Simulation summary

Heusler YAu2In in Fm-3m, (100) surface, ending in YIn over 2 Au and, on the other side, ending in 2 Au over YIn
functional: r²SCAN
averaged surface energy E_surf: 1.21 J m⁻²
mean surface stress (f_xx + f_yy)/2 (tension positive): 1.4 N/m

HfZrO4 in Pc, Al on Hf's site next to Sc on Hf's site, an ordered alloy
functional: r²SCAN
E_bind ((Al_Hf–Sc_Hf)^{2-} from Al_Hf^{-} + Sc_Hf^{-}, positive means attraction): -0.09 eV

rock-salt TaC, Fe at infinite dilution
functional: r²SCAN
remark: it replaces Ta; with a chemical potential of -1.38 eV for the replaced atom
ΔH_sol (elemental solute reference): 1.32 eV

CuLa3SiS7 in P63, no. 173, zirconium on the lanthanum site
functional: r2SCAN with HSE06 band edges
remark: further charges may be stable
donor level (+/0) above E_v: 1.99 eV
donor level (+/0) below E_c: 0.68 eV